Calculations on an α-In2Se3-type Ga2O3 monolayer (relaxed starting from the polar arrangement, bottom metal 4-fold, top metal 6-fold coordinated) with r2SCAN+rVV10 yield a lattice constant of 3.038 Å.
Calculations on a bilayer of ZrSSe (S-Zr-Se from the bottom) on ZrSSe (Se-Zr-S from the bottom) sliding from AcB CaB to AcB AbC stacking (site letters run upward through the stack, cations lowercase and anions uppercase) with r2SCAN+rVV10 (remark: not checked against measurements) yield a lattice constant (fixed at the lone layer's) of 3.733 Å, a magnitude of the electrostatic potential step across a lone ZrSSe layer on this lattice of 0.072 V, a change in the electrostatic potential step (vacuum above minus below) of 13.8 mV, a switchable 2D polarization (half the magnitude of the change in the vertical dipole per area) of 0.061 pC/m, an interlayer binding energy of 15.88 meV/Å² and a sliding barrier of 12.29 meV per unit cell.
Calculations on a parallel bilayer of H-WTe2 on SnS2 sliding from AbC AbA to AbC BcB stacking (atomic planes listed from the bottom, A/B/C for anions, layers strained to share one in-plane unit cell) with rev-vdW-DF2 (remark: not checked against measurements) yield a lattice constant of 3.596 Å.
With rev-vdW-DF2, we obtain for a parallel bilayer of CdI2-type ZnBr2 sliding from AbC AbC to AbC BcA stacking (site letters run upward through the stack, cations lowercase and anions uppercase) (remark: not checked against measurements) a lattice constant (fixed at the lone layer's) of 3.744 Å.
With optB86b-vdW, we obtain for a bilayer of WSiGeN4 (N-Si-N-W-N-Ge-N from the bottom) on WSiGeN4 (N-Ge-N-W-N-Si-N from the bottom) sliding from AbBcBbA BaAcAaB to AbBcBbA CbBaBbC stacking (sites lettered from the bottom, anions in capitals) (remark: not checked against measurements) a lattice constant (fixed at the lone layer's) of 2.957 Å and a peak interlayer shear stress (out of AbBcBbA BaAcAaB stacking) of 1328 MPa.
Calculations on a 6-layer stack of MoS2 in AbA CaC BcB CaC AbA BcB stacking (sites lettered from the bottom, anions in capitals) with DFT-LDA (remark: not checked against measurements) yield a lattice constant (fixed at the lone layer's) of 3.120 Å, an electrostatic potential step (vacuum above minus below) of -83.2 mV and an out-of-plane 2D polarization (positive upward) of -0.737 pC/m.
With rev-vdW-DF2, we obtain for 6-layer WS2 with the layer registry AbA/BcB/AbA/CaC/AbA/BcB (site letters run upward through the stack, cations lowercase and anions uppercase) (remark: not checked against measurements) a lattice constant (fixed at the lone layer's) of 3.170 Å, an electrostatic potential step (vacuum above minus below) of -61.0 mV and an out-of-plane 2D polarization (positive upward) of -0.540 pC/m.
With rev-vdW-DF2, we obtain for a bilayer of α-In2Se3-type In2S3, upper layer fourfold side up and lower layer fourfold side down, sliding from AbBcA BaCcB to AbBcA CbAaC stacking (ε_biaxial = +2%, registry given bottom first, anions in caps) (remark: not checked against measurements) a lattice constant (fixed at the lone layer's with this strain) of 3.968 Å, a change in the electrostatic potential step (vacuum above minus below) of -8.0 mV, a switchable 2D polarization (half the magnitude of the change in the vertical dipole per area) of 0.035 pC/m, a peak interlayer shear stress of 417 MPa, a 2D elastic constant C11 of one layer of 67.1 N/m and a 2D elastic constant C12 of one layer of 26.1 N/m.
Calculations on an antiparallel bilayer of CdI2-type ZnBr2 on SnSe2 sliding from AbC AcB to AbC BaC stacking (atomic planes listed from the bottom, A/B/C for anions, layers strained to share one in-plane unit cell) with rev-vdW-DF2 (remark: not checked against measurements) yield a lattice constant of 3.799 Å, a change in the electrostatic potential step (vacuum above minus below) of -28.6 mV and a switchable 2D polarization (half the magnitude of the change in the vertical dipole per area) of 0.127 pC/m.
Calculations on a bilayer of boron phosphide on MoSSe (Se-Mo-S from the bottom) sliding from AbA Ba to AbA Cb stacking (sites lettered from the bottom, anions in capitals, strained to a common lattice) with optB86b-vdW (remark: not checked against measurements) yield a lattice constant of 3.218 Å, a change in the electrostatic potential step (vacuum above minus below) of 157.2 mV and a switchable 2D polarization (half the magnitude of the change in the vertical dipole per area) of 0.696 pC/m.
With GGA-PBEsol, we obtain for a CuInP2S6-type monolayer of CuLaP2Se6 (relaxed from a polar start, dipole pointing up) (remark: not checked against measurements; another form is lower than the polar one) a lattice constant of 6.529 Å, a thickness between its outer atomic planes of 3.49 Å, an out-of-plane 2D polarization (positive upward) of -0.650 pC/m and an electrostatic potential step (vacuum above minus below) of -0.073 V.
With DFT-LDA, we obtain for a bilayer of GaSe-type Ga2SSe (Se-Ga-Ga-S from the bottom) on PtSe2 sliding from AbC AbbA to AbC BccB stacking (atomic planes listed from the bottom, A/B/C for anions, layers strained to share one in-plane unit cell) (remark: not checked against measurements) a lattice constant of 3.648 Å, a change in the electrostatic potential step (vacuum above minus below) of -120.1 mV, a switchable 2D polarization (half the magnitude of the change in the vertical dipole per area) of 0.532 pC/m, a sliding barrier (out of AbC AbbA stacking) of 18.62 meV per unit cell, a sliding barrier per area (out of AbC AbbA stacking) of 1.616 meV/Å² and a sliding barrier (out of AbC BccB stacking) of 16.95 meV per unit cell.
Calculations on a bilayer of GaSe-type Ga2SeTe (Te-Ga-Ga-Se from the bottom) on SnSe2 sliding from AbC AbbA to AbC BccB stacking (sites lettered from the bottom, anions in capitals, strained to a common lattice) with DFT-LDA (remark: not checked against measurements) yield a lattice constant of 3.819 Å.
Calculations on a bilayer of HfSSe (Se-Hf-S from the bottom) on HfSSe (S-Hf-Se from the bottom) sliding from AbC AcB to AbC BaC stacking (site letters run upward through the stack, cations lowercase and anions uppercase) with optB86b-vdW (remark: not checked against measurements) yield a lattice constant (fixed at the lone layer's) of 3.669 Å, a change in the electrostatic potential step (vacuum above minus below) of -165.9 mV, a switchable 2D polarization (half the magnitude of the change in the vertical dipole per area) of 0.734 pC/m, a 2D elastic constant C11 of one layer of 78.3 N/m and a 2D elastic constant C12 of one layer of 15.2 N/m.
Calculations on an antiparallel bilayer of CdI2-type PbCl2 sliding from AbC AcB to AbC BaC stacking (site letters run upward through the stack, cations lowercase and anions uppercase) with r2SCAN+rVV10 yield a lattice constant (fixed at the lone layer's) of 4.302 Å.
Calculations on a bilayer of H-WSeTe (Se-W-Te from the bottom) on H-WSeTe (Te-W-Se from the bottom) sliding from AbA BcB to AbA CaC stacking (site letters run upward through the stack, cations lowercase and anions uppercase) with r2SCAN+rVV10 (remark: not checked against measurements) yield a lattice constant (fixed at the lone layer's) of 3.419 Å, a magnitude of the electrostatic potential step across a lone H-WSeTe layer on this lattice of 0.748 V, a change in the electrostatic potential step (vacuum above minus below) of 129.7 mV, a switchable 2D polarization (half the magnitude of the change in the vertical dipole per area) of 0.574 pC/m, an interlayer binding energy of 21.74 meV/Å² and a sliding barrier of 17.41 meV per unit cell.
With r²SCAN, we obtain for α-In2Se3-type monolayer Al2Se2Te (Se-Al-Te-Al-Se, bottom to top) (relaxed starting from the polar arrangement, bottom metal 4-fold, top metal 6-fold coordinated) (remark: not checked against measurements; another form is lower than the polar one) a lattice constant of 3.852 Å, a thickness between its outer atomic planes of 6.54 Å, a height of the middle anion above the metals' mean of 0.378 Å, an out-of-plane 2D polarization (positive upward) of -15.12 pC/m and an electrostatic potential step (vacuum above minus below) of -1.707 V.
With optB86b-vdW, we obtain for a parallel bilayer of MoSi2N4 sliding from AbBcBbA BcCaCcB to AbBcBbA CaAbAaC stacking (out-of-plane pressure of 1 GPa, stacking labeled bottom to top, anions in uppercase) (remark: not checked against measurements) a lattice constant (fixed at the lone layer's) of 2.903 Å, a change in the electrostatic potential step (vacuum above minus below) of -340.5 mV, a switchable 2D polarization (half the magnitude of the change in the vertical dipole per area) of 1.507 pC/m, a peak interlayer shear stress of 620 MPa, a 2D elastic constant C11 of one layer of 539.1 N/m and a 2D elastic constant C12 of one layer of 155.6 N/m.
With optB86b-vdW, we obtain for 2L H-WTe2 (parallel, AbA BcB → AbA CaC sliding) (site letters run upward through the stack, cations lowercase and anions uppercase) (remark: not checked against measurements) a lattice constant (fixed at the lone layer's) of 3.527 Å, a change in the electrostatic potential step (vacuum above minus below) of 108.8 mV, a switchable 2D polarization (half the magnitude of the change in the vertical dipole per area) of 0.482 pC/m, a 2D elastic constant C11 of one layer of 94.8 N/m and a 2D elastic constant C12 of one layer of 15.5 N/m.